First-principles data

r2SCAN on HSE06 geometries gives Au on Si's site next to Se on Si's site in diamond cubic Si [Fd-3m] (charge +2, spin 1/2, about Cs symmetry, nucleus: Au with 3 Si at 2.41 to 2.43 Å and 1 Se at 2.71 Å, part of the defect, 2.41 Å from the atom with the most spin) (remark: transition-metal guests' couplings missed their lab check) an isotropic ¹⁹⁷Au hyperfine coupling a of -50.8 MHz and an axial ¹⁹⁷Au hyperfine coupling b (A∥ = a + 2b) of 17.2 MHz.
r2SCAN on HSE06 geometries predicts that the point defect Au_Hf in HfZrO4 [Pc] (polar orthorhombic phase, Hf and Zr in alternate (001) planes, charge 0, spin 1/2, about C1 symmetry, nucleus: Au with 5 O at 2.00 to 2.20 Å, part of the defect, 2.2 Å from the atom with the most spin) (remark: transition-metal guests' couplings missed their lab check; the orbital term is left out, and may be large) has an isotropic ¹⁹⁷Au hyperfine coupling a of 53.1 MHz and an axial ¹⁹⁷Au hyperfine coupling b (A∥ = a + 2b) of 15.3 MHz.
r2SCAN on HSE06 geometries gives the point defect Au_i in wurtzite GaN (charge +2, spin 1/2, about Cs symmetry, nucleus: Au with 2 N at 1.90 to 2.08 Å and 2 Ga at 2.33 to 2.42 Å, part of the defect, 1.9 Å from the atom with the most spin) (remark: transition-metal guests' couplings missed their lab check; the orbital term is left out, and may be large) an isotropic ¹⁹⁷Au hyperfine coupling a of -65.0 MHz and an axial ¹⁹⁷Au hyperfine coupling b (A∥ = a + 2b) of -5.43 MHz.
PBEsol on HSE06 geometries predicts that Au on Si's site in 3C-SiC [F-43m] (3C polytype, charge 0, spin 3/2, about Td symmetry, nucleus: Au with 4 C at 2.12 to 2.13 Å, part of the defect and with the most spin) (remark: transition-metal guests' couplings missed their lab check; the orbital term is left out, and may be large) has an isotropic ¹⁹⁷Au hyperfine coupling a of -32.2 MHz and an axial ¹⁹⁷Au hyperfine coupling b (A∥ = a + 2b) of 0.00 MHz.
PBEsol on HSE06 geometries predicts that the point defect Au_Al in 2H-AlN (charge +1, spin 3/2, about C3v symmetry, nucleus: Au with 4 N at 2.11 to 2.12 Å, part of the defect and with the most spin) (remark: transition-metal guests' couplings missed their lab check; the orbital term is left out, and may be large) has an isotropic ¹⁹⁷Au hyperfine coupling a of -63.1 MHz and an axial ¹⁹⁷Au hyperfine coupling b (A∥ = a + 2b) of -0.37 MHz.
r2SCAN on HSE06 geometries gives the point defect Au_Ga in zinc-blende GaAs [F-43m] (charge 0, spin 1, about C3v symmetry, nucleus: Au with 4 As at 2.47 to 2.53 Å, part of the defect and with the most spin) (remark: transition-metal guests' couplings missed their lab check; the ground state is unsure; sensitive to the k-mesh; the orbital term is left out, and may be large) an isotropic ¹⁹⁷Au hyperfine coupling a of -36.5 MHz and an axial ¹⁹⁷Au hyperfine coupling b (A∥ = a + 2b) of -5.51 MHz.